Simulation summary

rev-vdW-DF2 run on BClBrI (space group P2_1/m, No. 11) finished: formation energy from the elements = -0.70 eV per atom